According to CCSD(T)//ωB97X-D3(BJ), gaseous MoF2Cl4 (name: tetrachlorodifluoromolybdenum) (remark: not checked against measurements; a large triples correction) has a vertical electron affinity EA_v of 4.64 eV, an adiabatic electron affinity of 4.93 eV and an anion VDE of 5.01 eV.

At the ωB97M-V//ωB97X-D3(BJ) level, gaseous V(NtBu)I3 (name: (tert-butylimido)triiodovanadium) (remark: not checked against measurements; far from the other functionals; the double hybrid and the other functionals disagree; probably a little low, as the bonds to iodine come out too short) shows a vertical electron affinity EA_v of 2.93 eV and an anion VDE of 3.71 eV.